First-principles data

At the r2SCAN+U level, ordered Mg₀.₅Cd₀.₅PuO₄ (Cmmm) shows a Cd 4d orbital occupancy per atom of 9.9, a mean energy of the filled cadmium 4d states measured from the valence band edge of -6.78 eV, a Pu 6d orbital occupancy per atom of 1.5, a mean energy of the filled plutonium 6d states measured from the valence band edge of -3.73 eV, a Pu 5f orbital occupancy per atom of 4.7 and a mean energy of the filled plutonium 5f states measured from the valence band edge of -2.05 eV.
According to r2SCAN+rVV10, Sb₄O₂S₃ (P1̄) has an effective mass of electrons (26° from the normal to the a–c plane) of 0.34 m0, a m_e* (4° from a*) of 1.1 m0 and an electron mass 5° off the [011] direction of 2.1 m0.
At the DFT (r2SCAN) level, K4Nb8SiO18(PO4)4 (P-4m2) shows a conduction-band density-of-states effective mass of 4.6 m0, an effective density of states in the conduction band at room temperature of 2.5e+20 per cm³, an E_CB2 − E_CB1 of 0.36 eV, an effective hole mass of 8.4 m0, a valence-band density-of-states effective mass of 7.2 m0 and an effective valence band density of states (300 K) of 4.9e+20 per cm³.
According to r2SCAN+rVV10, Rb₅US₆ (C2/m) has a DOS at E_F with SOC of 0.76 per eV per atom.
At the DFT (r2SCAN) level, U₂Rh₂Sn (P4/mbm) shows a ΔE_f of -0.6 eV atom⁻¹.
According to DFT (r2SCAN), GdNiSn (Pnma) has a stiffness coefficient c44 of 50.0 GPa, a stiffness coefficient c55 of 48.5 GPa and a stiffness coefficient c66 of 50.8 GPa.
At the r2SCAN+rVV10 level, FeAt2 (Ibam) shows an average QTAIM atomic volume of Fe of 15.7 Å3 and an average QTAIM atomic volume of At of 49.3 Å3.
At the r2SCAN+U level, Ba3ZnFe2O9 (P-3m1) shows a Pugh's ductility index (B/G) of 1.90, a compressional wave velocity of 5.80 km/s, a shear wave velocity of 3.23 km/s, an average speed of sound of 3.59 km/s, a Debye temperature T_D of 460 K and a κ_min of 1.3 W m-1 K-1.